Formula  Space group  Case  Theory  Remark  Result
2H-molybdenum disulphide  -  O-Cl pair (O_{S}–Cl_{S}), 2H polytype, at the measured lattice, charge 0, Cs symmetry, local vibrational mode: the 2nd highest of 3  PBEsol  -  mode frequency (harmonic) 500 cm⁻¹
monoclinic gallium(III) oxide  -  S dopant on an O site (S_{O}), on O bonded to 3 Ga at 1.91 Å on average, magnetization 1 μB per cell at charge +1 and 0 μB per cell at charge 0  HSE06  one charge is never the lowest (negative U)  configuration coordinate displacement ΔQ for the +1/0 transition 2.51 amu^½ Å; maximum atomic displacement between charge states +1 and 0 0.21 angstrom
Ga-As bond breaking by HCl(aq) in GaAs modeled as a Ga(OH)2(H2O)-AsH2 cluster  -  1 M pre-complexed etchant, +3 explicit H2O, new metal-ligand bond forms first  DLPNO-CCSD(T)/CBS//B3LYP-D4 plus ωB97M-V/SMD solvation  this method missed its lab check; in ωB97M-V/SMD it lies below a neighboring minimum, so is no barrier from that side; includes the metal's uptake of water; the metal may hold too few waters  Gibbs energy ΔG of the Ga–As bond-breaking transition state TS3 at 25 °C referenced to infinitely separated reactants -15.3 kJ mol⁻¹
alpha-aluminum oxide  R-3c, no. 167  Zr-Si pair (Zr_{Al}–Si_{Al}), charge +1, spin 1/2, about C1 symmetry, nucleus: O with 3 Al at 1.84 to 1.93 Å and 1 Zr at 2.09 Å, 2.09 Å from the atom with the most spin  r2SCAN on HSE06 geometries  this charge is never the stable one; in a test radical the isotropic part was over 25% off the all-electron value  isotropic ¹⁷O HFCC -6.60 MHz; anisotropic part b of the ¹⁷O hyperfine interaction (A∥ = a_iso + 2b) -4.74 MHz
c-boron nitride  -  H-C pair (H_{i}–C_{N}), charge 0, Cs symmetry, local vibrational mode: the 2nd highest of 2, a bend or wag of H across its bond to C  r2SCAN  -  mode frequency (harmonic) 1765 cm⁻¹; harmonic frequency with the defect's H replaced by D 1384 cm⁻¹; harmonic vibrational wavenumber after ¹²C → ¹³C isotopic substitution of the defect's C 1763 cm⁻¹
Ni (nickel)  Fm-3m, no. 225  shear plane (110), shear direction [001], remaining stresses zero  PBEsol  past the first instability in PBEsol  relative volume change at 32.4% shear strain 8.1 %; relative volume change at 33.2% shear strain 8.4 %; relative volume change at 35% shear strain 8.7 %
the reaction cyclo[C(CHCH2)CHCHCHCH]* → cyclo[C(CCH2)CHCHCHCH]* + H* on Ru/Si-terminated CsCl-type RuSi(110) precovered with 14.4 Si per nm²  -  0.97 nm² cell  r2SCAN+rVV10//rev-vdW-DF2  the same calculation in rev-vdW-DF2 missed its lab check on clean surfaces' barriers; the surface itself rearranges; the barrier may be too high, as the path starts above the reactants' lowest state; the layer rearranges into a higher form than its reference, and a lower one may exist  reverse activation energy relative to the separately adsorbed products 1.41 eV
clean Ge(001)-(2×1) apart from the reaction site  -  reaction BCl2* → BCl* + Cl* (decomposition of an adsorbed fragment; the group's Cl moves to a surface Ge atom that is three or more bonds from its site, and its B atom bonds to a surface Ge atom that is bonded to its site) at neighbouring atoms of two dimers in one row (Ge-BCl2 and Ge-Cl), periodic surface cell, 2.56 nm²  HSE06-D3(BJ)//r2SCAN+rVV10  r2SCAN+rVV10 missed its lab check on barriers; other bonds change too  barrier for the reverse reaction 0.74 eV
Si(110) with a single hydrogen atom chemisorbed on each first-layer silicon atom  -  etch step Cl2(g) → Cl (held as an anion, near the surface but with no covalent bond to it) + Cl (on the site's neighbour Si), with the surface's Si-Si parted, and Si-H formed (the first reaction of Cl2 near the Si-Si chain bond of (*Si)(*SiH)2SiH), supercell cross-section 1.25 nm²  r2SCAN+rVV10  -  TS bond distance of the Cl–Cl bond cleaved in the reaction 2.41 angstrom; lower bound on the wavenumber of the unstable (imaginary) mode at the TS 323 cm⁻¹
NbC (niobium monocarbide)  Fm-3m, no. 225  vacancy-assisted Sn migration, on the C sublattice, in a pair with one C vacancy  PBEsol on r2SCAN geometries  not checked against measurements; the ideal crystal is unstable in this method  vacancy–solute binding energy, positive for attraction -0.03 eV
CH3CH(CH3)OH* → CH3C(CH3)OH* + H* over Mo(110) carrying 1.1 PhMe/nm²  -  cell cross-section 1.75 nm^2  RPBE//rev-vdW-DF2  -  forward barrier Ea,fwd, referenced to the adsorbed reactant 1.16 eV
bare Co(0001)  -  surface Co atom (bonded to 9 Co, and to N of the adsorbate; 0.1 Å above the adsorbate-free surface's top heavy atom; one of 3 alike) beside the adsorbed product of the step Ti(NMe2)4 → Ti(NMe2)3* + NMe2*, coverage 1.19 per nm²  PBEsol ΔSCF on r2SCAN+rVV10 geometries  its lab check passed, but had no case like this; the product may have lower forms; about the mean of a spin-split line  ΔBE(Co 2p3/2) vs. the substrate peak -0.09 eV